Calculated properties

the hexagonal GeMnNb(11-21) surface [P-62m] was studied in r²SCAN, where its E_ads(F) from r2SCAN equals -1.832 eV.